First-principles data

When HgScInSnS6 (I41md) is calculated with r2SCAN+rVV10, the density is 4.76 g/cc, the formation energy with respect to competing phases is 42 meV atom⁻¹ and the cohesive energy (E_coh) is 3.88 eV per atom.
We ran HSEsol on AlZn24Cd7PTe31 (#160) and found that its density is 5.72 g/cc and its formation energy with respect to competing phases is 19 meV atom⁻¹.
When In2LiAsTe2 (#119) is calculated with r2SCAN+rVV10, the density is 5.08 g/cc, the formation energy with respect to competing phases is 8 meV atom⁻¹ and the cohesive energy (E_coh) is 3.11 eV per atom.
When Hf12C8Sb9 (R-3m) is calculated with r²SCAN, the density is 9.80 g/cc, the formation energy with respect to competing phases is 69 meV atom⁻¹, the cohesive energy (E_coh) is 6.25 eV per atom and the total DOS at the Fermi energy is 0.45 per eV per atom.
We ran PBEsol on ZnCaGe (#194) and found that its density is 4.70 g/cc, its formation energy with respect to competing phases is -36 meV atom⁻¹ and its total DOS at the Fermi energy is 0.14 per eV per atom.
We ran r²SCAN on Au6Ba5 (#65) and found that its density is 8.67 g/cc, its formation energy with respect to competing phases is 3 meV atom⁻¹, its cohesive energy (E_coh) is 3.59 eV per atom and its total DOS at the Fermi energy is 0.60 per eV per atom.
We ran r²SCAN on Ti8N7 (#12) and found that its density is 5.28 g/cc, its formation energy with respect to competing phases is 0 meV atom⁻¹, its cohesive energy (E_coh) is 6.61 eV per atom and its total DOS at the Fermi energy is 0.41 per eV per atom.
As measured, CdTe (F-43m) has a density of 5.84 g/cm³ and a cohesive energy of 99 kcal/mol. When CdTe is calculated with r2SCAN+rVV10, the density is 5.75 g/cc, the formation energy with respect to competing phases is -287 meV atom⁻¹ and the cohesive energy (E_coh) is 2.43 eV per atom.
When OsFeSi4 (#123) (spin-paired calculation) is calculated with r²SCAN, the density is 7.34 g/cc, the cohesive energy (E_coh) is 5.41 eV per atom and the total DOS at the Fermi energy is 0.233 per eV per atom.
When TiHf6ScN10 (#8) is calculated with r²SCAN, the density is 10.29 g/cc, the formation energy with respect to competing phases is 36 meV atom⁻¹, the cohesive energy (E_coh) is 7.15 eV per atom and the total DOS at the Fermi energy is 0.06 per eV per atom.
When LiGeO2F (#62) is calculated with r2SCAN+rVV10, the density is 4.78 g/cc and the cohesive energy (E_coh) is 4.79 eV per atom.
When CaPtBi (F-43m) is calculated with r2SCAN+rVV10, the density is 9.73 g/cc, the formation energy with respect to competing phases is 47 meV atom⁻¹, the cohesive energy (E_coh) is 4.44 eV per atom and the total DOS at the Fermi energy is 0.63 per eV per atom.
When LiSrYMg3N4 (P21/m) is calculated with r²SCAN, the density is 3.92 g/cc, the formation energy with respect to competing phases is 37 meV atom⁻¹ and the cohesive energy (E_coh) is 4.20 eV per atom.
When Pd2FeAl (I4/mmm) is calculated with r²SCAN, the density is 8.73 g/cc, the formation energy with respect to competing phases is 118 meV atom⁻¹, the cohesive energy (E_coh) is 4.62 eV per atom and the total DOS at the Fermi energy is 0.57 per eV per atom.
We ran r²SCAN on Ag14Sb12O37 (Imm2) and found that its density is 7.14 g/cc, its formation energy with respect to competing phases is 36 meV atom⁻¹, its cohesive energy (E_coh) is 3.86 eV per atom and its total DOS at the Fermi energy is 0.07 per eV per atom.
We ran r²SCAN on Mg2Ni3Pt (R-3m) and found that its density is 8.43 g/cc, its formation energy with respect to competing phases is 32 meV atom⁻¹, its cohesive energy (E_coh) is 4.20 eV per atom and its total DOS at the Fermi energy is 0.59 per eV per atom.
When SnGa2BeP4 (#82) is calculated with r2SCAN+rVV10, the density is 4.07 g/cc, the formation energy with respect to competing phases is 3 meV atom⁻¹ and the cohesive energy (E_coh) is 3.86 eV per atom.
When KTaB2O6 (#148) is calculated with r²SCAN, the density is 4.47 g/cc and the cohesive energy (E_coh) is 6.59 eV per atom.
We ran r²SCAN on Ga8Ru3Ba2 (#12) and found that its density is 6.83 g/cc, its cohesive energy (E_coh) is 3.93 eV per atom and its total DOS at the Fermi energy is 0.515 per eV per atom.
When NbIr2 (I4/mmm) (no spin) is calculated with r²SCAN, the density is 17.27 g/cc, the cohesive energy (E_coh) is 7.26 eV per atom and the total DOS at the Fermi energy is 1.055 per eV per atom.
We ran r²SCAN on AlCoSr2O6 (#225) and found that its density is 5.55 g/cc, its formation energy with respect to competing phases is 79 meV atom⁻¹, its cohesive energy (E_coh) is 5.29 eV per atom and its total DOS at the Fermi energy is 0.63 per eV per atom.
When AgCd2As6 (I212121) is calculated with r²SCAN, the density is 5.78 g/cc, the formation energy with respect to competing phases is 79 meV atom⁻¹, the cohesive energy (E_coh) is 2.49 eV per atom and the total DOS at the Fermi energy is 0.44 per eV per atom.
We ran r2SCAN+rVV10 on BeLiB5As (#14) and found that its density is 3.21 g/cc, its formation energy with respect to competing phases is 120 meV atom⁻¹ and its cohesive energy (E_coh) is 5.17 eV per atom.
When In2YO2 (#166) is calculated with r²SCAN, the density is 5.77 g/cc, the cohesive energy (E_coh) is 5.06 eV per atom and the total DOS at the Fermi energy is 0.163 per eV per atom.
When InCu (#62) is calculated with r²SCAN, the density is 8.37 g/cc, the formation energy with respect to competing phases is 94 meV atom⁻¹, the cohesive energy (E_coh) is 3.11 eV per atom and the total DOS at the Fermi energy is 0.27 per eV per atom.
We ran r²SCAN on Sc3AgSb2Te2 (R3m) and found that its density is 5.64 g/cc, its formation energy with respect to competing phases is 64 meV atom⁻¹, its cohesive energy (E_coh) is 4.08 eV per atom and its total DOS at the Fermi energy is 0.14 per eV per atom.
We ran PBEsol on Fe8Co16Sn7B (Fm-3m) and found that its density is 9.37 g/cc, its formation energy with respect to competing phases is 115 meV atom⁻¹ and its total DOS at the Fermi energy is 0.80 per eV per atom.
We ran r²SCAN on HgBe3Te4 (P63mc) and found that its density is 6.02 g/cc, its formation energy with respect to competing phases is 44 meV atom⁻¹ and its cohesive energy (E_coh) is 2.97 eV per atom.
We ran r²SCAN on Bi3LuO6 (#148) and found that its density is 8.83 g/cc, its formation energy with respect to competing phases is 67 meV atom⁻¹ and its cohesive energy (E_coh) is 4.68 eV per atom.
When ScMo2N3 (R32) is calculated with r²SCAN, the density is 7.50 g/cc, the formation energy with respect to competing phases is 93 meV atom⁻¹, the cohesive energy (E_coh) is 5.94 eV per atom and the total DOS at the Fermi energy is 0.05 per eV per atom.
When Sc2TeS2 (#71) is calculated with r²SCAN, the density is 3.71 g/cc, the formation energy with respect to competing phases is 20 meV atom⁻¹ and the cohesive energy (E_coh) is 5.17 eV per atom.
We ran r²SCAN on Ni5RuAl3Te (P4/nmm) and found that its density is 7.03 g/cc, its cohesive energy (E_coh) is 4.72 eV per atom and its total DOS at the Fermi energy is 0.467 per eV per atom.